## niobium diantimonide (NbSb₂) (C2/m), +0.8% (010) biaxial strain
DFT-r2SCAN results
elastic strain energy: 1.847 meV per atom
mean biaxial stress (tension positive): 1.701 GPa

## LaYNb2O8 (C2), -1% uniaxial strain along [010]
MACE-MPA-0 (machine-learned potential) results
elastic strain energy: 0.579 meV per atom
σ (uniaxial, tension positive): -1.384 GPa

## calcium diiodide (CaI₂) (Pnnm), uniaxial strain ∥ [010]: +1.6%
DFT (LDA) results
elastic strain energy: 0.527 meV per atom
σ (uniaxial, tension positive): 0.288 GPa

## Mg2CdZnO4 (P4/mmm), +1.5% biaxial strain in the (001) plane
DFT-PBEsol results
elastic strain energy: 3.348 meV per atom
mean biaxial stress (tension positive): 3.541 GPa

## Hg₃Bi₂S₂Cl₈ (C2/m), -2% (001) biaxial strain
PBE+D3(BJ) results
elastic strain energy: 3.450 meV per atom
mean biaxial stress (tension positive): -1.049 GPa

## Bi₃SbTe₆, 2D sheet, under an in-plane biaxial strain of +1.6%
MS2 results
elastic strain energy: 3.405 meV per atom
average in-plane stress (tensile positive): 1.095 N/m

## CoAg₂Cu₅ (P3m1), uniaxial strain ∥ [11̄00]: -1.5%
PET-OMat-S (machine-learned potential) results
elastic strain energy: 1.085 meV per atom
σ (uniaxial, tension positive): -1.716 GPa

## ordered Cd₀.₅Hg₀.₅Se₀.₂₅Te₀.₇₅ (R3m), +0.75% (0001) biaxial strain
Stillinger-Weber (force field) results
elastic strain energy: 0.893 meV per atom
mean biaxial stress (tension positive): 0.591 GPa

## ordered Zr₀.₅Ti₀.₅CrFe (Amm2), -2% (010) biaxial strain
PET-OMat-S (machine-learned potential) results
elastic strain energy: 8.163 meV per atom
mean biaxial stress (tension positive): -5.053 GPa

## RuPt (P6̄m2), +1.5% (112̄0) biaxial strain
PET-OMat-S (machine-learned potential) results
elastic strain energy: 8.264 meV per atom
mean biaxial stress (tension positive): 6.052 GPa

## Sn2Sb2Se5 (Cm), -3% uniaxial strain along [100]
DFT (LDA) results
elastic strain energy: 4.722 meV per atom
σ (uniaxial, tension positive): -1.888 GPa

## In₆AlSb₇ (R3), -3.6% (0001) biaxial strain
DFT-PBE results
remark: doubtful
elastic strain energy: 25.40 meV per atom